We ran ωB97X-D3(BJ) on the gas-phase abstraction TaH3Cp2 + F → TaH2Cp2 + HF and found that its Hirshfeld atomic charge of tantalum in product 1 is 0.26 e, its newly formed F–H bond distance in product 2 is 0.93 angstrom, its MBO(F–H) for the new bond in the second product is 0.97 and its Hirshfeld charge of the fluorine atom in the second product is -0.22 e.